DFT results

Task: estimate the DFT (PBEsol) result for the band of the Al-O stretch of OH bonded to Al (mixed with the bend of OH bonded to Al; motion of the slab's own bonds; 4 modes per cell) at the reacting site before the step O-H* + MoO2Cl2 → O-MoO2Cl* + HCl on AlN(10-10), with one OH on each top Al and one H on each top N (0.9 nm² cell).
Answer: harmonic wavenumber (intensity-weighted mean) 764 cm-1

Q: What does LAK on r2SCAN geometries give for In$_2$O$_3$ (Ia-3) doped with sulfur to 4.8×10²⁰ cm⁻³ (1.04% of the oxygen sites) (periodic array of neutral dopants, at the undoped r2SCAN lattice, no spin-orbit coupling) (remark: not checked against measurements)?
A: The dopant scattering potential for electrons (rms matrix element times cell volume, between states 0.54 Å⁻¹ apart and 0.99 eV from the band edge) is 24 eV Å³.